Simulation summary

[optB88-vdW//rev-vdW-DF2] CH2C on N/Ir(111) at an N precoverage of 3.9 atoms/nm², 1.03 nm² cell (remark: the same calculation in rev-vdW-DF2 missed its lab check on clean surfaces): ΔE_form (ref. CH4(g) and H2(g)) = 1.84 eV, adsorption energy relative to that on the clean surface (positive = destabilized) = 0.40 eV
[optB88-vdW//rev-vdW-DF2] HfH(cyclo[CCHCHCHCH])Cp adsorbed on Hf/N-terminated HfN(100) (remark: the same calculation in rev-vdW-DF2 missed its lab check): formation energy referenced to solid Hf and gas-phase CH4 and H2 = 7.37 eV
[HISS] C on Si's site near the interface of nitrided SiO2 on the polar faces of 4H-SiC, 1.1 Å into the 4H-SiC from interface 2, the C face, (000-1), of 4H-SiC against nitrided SiO2, at a site bonded to 2 C + 2 N, Fermi level at the VBM of 4H-SiC, against graphite and Si (remark: one site in one model; includes a wider rearrangement of the stack; its rebonding leaves an atom further out short of a bond; not checked against measurements): ΔHf (q = +1) = 3.84 eV
[r2SCAN+rVV10//rev-vdW-DF2] CHCHCHCHC on Al/Ru-terminated RuAl(110) (remark: the same calculation in rev-vdW-DF2 missed its lab check; the slab's lower magnetic state isn't used): ΔE_form (ref. CH4(g) and H2(g)) = 5.13 eV
[r2SCAN+rVV10//rev-vdW-DF2] CH3O adsorbed on CH2CHCHCH2-precovered Mo(110) with 1.8 CH2CHCHCH2 per nm², 1.12 nm² cell (remark: the same calculation in rev-vdW-DF2 missed its lab check on clean surfaces; the layer has a lower arrangement that the search missed): ΔEf (vs. CH4(g), H2O(g), H2(g)) = -0.39 eV, adsorption energy relative to that on the clean surface (positive = destabilized) = 0.18 eV
[rev-vdW-DF2] CH2N(CH2)CH2CH2N on Al-terminated Ni2Al3(10-11) (remark: this method missed its lab check): ΔEf (vs. CH4(g), NH3(g), H2(g)) = 1.88 eV
[optB88-vdW//rev-vdW-DF2] MoCp2 adsorbed on Si-terminated Mo5Si3(110) (remark: the same calculation in rev-vdW-DF2 missed its lab check): formation energy referenced to solid Mo and gas-phase CH4 and H2 = 9.89 eV
[HSE06] V_O near the a-Y2O3/a-SiO2 interface, 4.3 Å into the amorphous SiO2 from interface 1, at a site bonded to 2 Si, Fermi level at the VBM of amorphous Y2O3, against O2 molecules (remark: one site in one model; not converged with the cell's size; not checked against measurements): ΔHf (q = +2) = 2.22 eV
[r2SCAN] interstitial Cl in amorphous In-Ga-Zn oxide (In:Ga:Zn = 1:1:2), at a site where it rests at charge -1 as a chloride ion, with Cl bonded to Zn at 2.34 Å, Zn at 2.38 Å, Fermi level at the conduction band minimum, against ½Cl2 (remark: a learned potential made the glass; not checked against measurements; one site in one model): charged-state formation energy (q = -1) = -1.76 eV
[r2SCAN+rVV10//rev-vdW-DF2] cyclo[C(C)CHCHCHCH] adsorbed on Si-terminated HfSi(210) (axes b < c < a) (remark: the same calculation in rev-vdW-DF2 missed its lab check): ΔE_form (ref. CH4(g) and H2(g)) = 7.44 eV
[r2SCAN+rVV10] oxygen interstitial (O_i) in the vicinity of the monolayer WS2/a-HfO2 interface, 3.7 Å into the amorphous HfO2 from interface 2, bonded to 2 Hf at charge 0, bonded to 4 Hf at charge -2, Fermi level at the VBM of monolayer WS2, against O2 molecules (remark: one site in one model; the defect moves or rebonds away from this site; not checked against measurements): ΔHf (q = 0) = 0.49 eV
[r2SCAN] interstitial hydrogen near the interfaces of SiO2 with the two polar faces of Al0.25Ga0.75N, 2.4 Å into the amorphous SiO2 from interface 2, the N face, (000-1), of Al0.25Ga0.75N against SiO2, bonded to 1 O at charge +1, bonded to 1 Ga at charge -1, Fermi level at the VBM of Al0.25Ga0.75N, against H2 molecules (remark: one site in one model; its depth differs with its charge; not checked against measurements): ΔHf (q = -1) = 3.04 eV
[r2SCAN] interstitial O near the interface of amorphous HfO2 on amorphous InGaZnO4, 0.8 Å into the amorphous HfO2 from interface 2, bonded to 1 Hf + 1 In + 1 O at charge 0, bonded to 3 Hf + 1 In at charge -2, Fermi level at the VBM of amorphous InGaZnO4, against O2 molecules (remark: one site in one model; not checked against measurements): ΔHf (q = 0) = 0.65 eV, ΔHf (q = -1) = 1.95 eV
[rev-vdW-DF2] Rh(CO) on the Al/Rh-terminated (110) surface of RhAl at an initial Al(CH3) coverage of 5.9 nm⁻², 1.01 nm² cell (remark: this method missed its lab check on clean surfaces): formation energy referenced to solid Rh and gas-phase CH4, H2O and H2 = -0.25 eV, adsorption energy relative to that on the clean surface (positive = destabilized) = -1.98 eV
[r2SCAN] N_O substitutional defect near the Al2SiO5/GaN(0001) interface, 0.8 Å into the amorphous Al2SiO5 from interface 1, the Ga face, (0001), of GaN against Al2SiO5, at a site bonded to 2 Al + 1 Ga, Fermi level at the VBM of GaN, against N2 molecules and O2 molecules (remark: one site in one model; not checked against measurements): ΔHf (q = 0) = 4.93 eV, ΔHf (q = -1) = 6.57 eV
[HISS] O interstitial near the interface of noncrystalline SiO2 on noncrystalline InGaZnO4 (model 2), 1.9 Å into the amorphous SiO2 from interface 2, bonded to 1 O at charge +1, bonded to 1 In + 1 Si at charge -2, Fermi level at the VBM of amorphous InGaZnO4, against O2 molecules (remark: one site in one model; includes a wider rearrangement of the stack; the defect moves or rebonds away from this site; not converged with the cell's size; not checked against measurements): ΔHf (q = -1) = 3.79 eV, ΔHf (q = -2) = 5.39 eV
[r2SCAN] O at an interstitial site in amorphous Ga-Zn oxide (Ga:Zn = 1:2 at. ratio), at a site where it rests at charge 0 as a peroxide ion, with O bonded to Ga at 1.94 Å, Ga at 1.94 Å, and O bonded to Zn at 2.05 Å, Zn at 2.06 Å, Fermi level at the conduction band minimum, against ½O2 (remark: a learned potential made the glass; not checked against measurements, and a related check on crystals missed; a single hole may be bound too weakly; one site in one model): charged-state formation energy (q = -1) = -0.74 eV
[optB88-vdW//rev-vdW-DF2] atomic C adsorbed on Al/Cu-terminated η2-CuAl(001) (axes b < c < a) (remark: the same calculation in rev-vdW-DF2 missed its lab check): ΔE_form (ref. CH4(g) and H2(g)) = 2.29 eV
[HSE06] Ga vacancy near the Al2O3/As-terminated In0.5Ga0.5As(001) interface, 5.4 Å into the In0.5Ga0.5As from interface 1, the upper As-terminated (001) face of In0.5Ga0.5As against Al2O3, at a site bonded to 4 As, Fermi level at the VBM of In0.5Ga0.5As, against α-Ga (remark: one site in one model; not converged with the cell's size; a hybrid's energy for a metal is a doubtful reference; not checked against measurements): ΔHf (q = -1) = 3.49 eV
[DD-PBE0] F_O defect in a-Ga-Zn-O (Ga/Zn = 1/5), at an O site originally bonded to Ga at 1.87 Å, Zn at 2.02 Å, Zn at 2.03 Å, Zn at 2.12 Å, Fermi level at the conduction band minimum, against ½F2 and ½O2 (remark: a learned potential made the glass; not checked against measurements; one site in one model; includes a lasting rearrangement of the glass): charged-state formation energy (q = +1) = -0.50 eV
[RPBE//rev-vdW-DF2] SiCHCH2* on Al/Cu-terminated θ-CuAl2(101) (remark: the same calculation in rev-vdW-DF2 missed its lab check): ΔEf (vs. CH4(g), SiH4(g), H2(g)) = 3.05 eV
[r2SCAN] an N vacancy near the interface of amorphous Al2O3 on amorphous Si3N4, 3.1 Å into the amorphous Si3N4 from interface 2, at a site bonded to 3 Si, Fermi level at the VBM of amorphous Si3N4, against N2 molecules (remark: one site in one model; the carrier is trapped on other atoms nearby; not checked against measurements): ΔHf (q = +2) = 2.31 eV
[HSE06] interstitial O in amorphous Ga2O3, at a site where it rests at charge 0 as a peroxide ion, with O bonded to Ga at 1.93 Å, Ga at 1.95 Å, and O bonded to Ga at 1.93 Å, Fermi level at the conduction band minimum, against ½O2 (remark: a learned potential made the glass; not checked against measurements, and a related check on crystals missed; one site in one model; includes a lasting rearrangement of the glass): charged-state formation energy (q = -2) = -2.18 eV
[HSE06] a Ga vacancy near the interface of pseudomorphic Al0.25Ga0.75N on GaN(0001), 4.2 Å into the GaN from interface 2, the N face, (000-1), of GaN against Al0.25Ga0.75N, at a site bonded to 4 N, Fermi level at the VBM of GaN, against α-Ga (remark: one site in one model; a broken-symmetry spin state; a hybrid's energy for a metal is a doubtful reference; not checked against measurements): ΔHf (q = +1) = 7.14 eV
[r2SCAN+rVV10//rev-vdW-DF2] CH2CHCH2 adsorbate on Si-terminated NiSi2(111) bearing 15.6 Ni atoms nm⁻², 1.15 nm² cell (remark: the same calculation in rev-vdW-DF2 missed its lab check on clean surfaces): ΔE_form (ref. CH4(g) and H2(g)) = 2.50 eV, adsorption energy relative to that on the clean surface (positive = destabilized) = 0.08 eV
[HISS] interstitial H near the HfO2/GaAs(110) interface, 1.9 Å into the GaAs from interface 2, the lower (110) face of GaAs against HfO2, bonded to 1 As + 1 Ga at charge +1, bonded to 1 Ga at charge -1, Fermi level at the VBM of GaAs, against H2 molecules (remark: one site in one model; includes a wider rearrangement of the stack; not converged with the cell's size; not checked against measurements): ΔHf (q = -1) = 2.08 eV
[optB88-vdW//rev-vdW-DF2] Rh(C5H7O2)2 adsorbed on the (100) facet of Rh, acac: acetylacetonate (remark: the same calculation in rev-vdW-DF2 missed its lab check): formation energy referenced to solid Rh and gas-phase CH4, H2O and H2 = 7.99 eV
[r2SCAN+rVV10//rev-vdW-DF2] HCOO adsorbed on Ru(0001) precovered with 4.9 C2H5 per nm², 1.02 nm² cell (remark: the same calculation in rev-vdW-DF2 missed its lab check on clean surfaces; the layer has a lower arrangement that the search missed; the search may have missed a lower arrangement of the layer): ΔEf (vs. H2O(g), CH4(g), H2(g)) = 0.49 eV, adsorption energy relative to that on the clean surface (positive = destabilized) = -0.24 eV
[rev-vdW-DF2] atomic N adsorbed on Al-terminated D023-ZrAl3(110) (remark: this method missed its lab check): ΔE_form (ref. NH3(g) and H2(g)) = -0.56 eV
[HSE06] interstitial H in a non-crystalline Al-Sn-Zn mixed oxide (Al:Sn:Zn = 1:2:4 by moles of metal), mean over sites, Fermi level at the conduction band minimum, against ½H2 (remark: a learned potential made the glass; not checked against measurements): charged-state formation energy (q = +1) = -0.49 eV, formation energy E_f of the -1 charge state (-1 state restricted to the hydride) = 0.77 eV
[optB88-vdW//rev-vdW-DF2] cyclo[CH2CHCHCHCHCH] adsorbed on Ru/Si-terminated CsCl-type RuSi(110) precovered with 14.4 Si per nm², 0.97 nm² cell (remark: the same calculation in rev-vdW-DF2 missed its lab check on clean surfaces): ΔE_form (ref. CH4(g) and H2(g)) = 5.32 eV, adsorption energy relative to that on the clean surface (positive = destabilized) = -0.16 eV
[optB88-vdW//rev-vdW-DF2] SiClCH3 adsorbed on Mo/Si-terminated tetragonal MoSi2(110) (remark: the same calculation in rev-vdW-DF2 missed its lab check): reaction energy of formation from gaseous CH4, SiH4, HCl and H2 = -1.66 eV